Calculated properties

According to r2SCAN+SOC, beta-K2Te2 (remark: The undoped crystal's own electrons and holes change the coefficient by 10 μV/K or more up to 10¹⁹ per cm³ at 900 K, and the second set's often at heavier doping and lower temperature too. Those values hang on the gap, and on giving electrons and holes the same relaxation time. r2SCAN usually makes a gap too narrow. HSE06 gives these bands a gap of 1.19 eV) has a Seebeck tensor component Scc at 600 K without doping of -299 μV/K and a Seebeck tensor component Scc at 900 K without doping of -235 μV/K.
At the HSE06+SOC level, BiGaCo2Nb2 [I-42d] shows a thermoelectric power of the undoped crystal at 600 K of -95 μV/K and a thermoelectric power of the undoped crystal at 900 K of -234 μV/K.
At the HSE06+SOC level, As8Te9 [R-3m] shows a Seebeck tensor component Scc at 300 K without doping of -86 μV/K and a Seebeck tensor component Scc at 600 K without doping of -45 μV/K.
At the r2SCAN+SOC level, CaRh2O4 [Pnma] (remark: The undoped crystal's own electrons and holes change the coefficient by 10 μV/K or more up to 10¹⁹ per cm³ at 900 K, and the second set's often at heavier doping and lower temperature too. Those values, of which some even have their sign reversed, hang on the gap, and on giving electrons and holes the same relaxation time. r2SCAN usually makes a gap too narrow. HSE06 gives these bands a gap of 2.76 eV; The holes are so heavy that they may hop rather than move in bands, which the calculation assumes) shows a thermoelectric power of the undoped crystal at 600 K of -884 μV/K.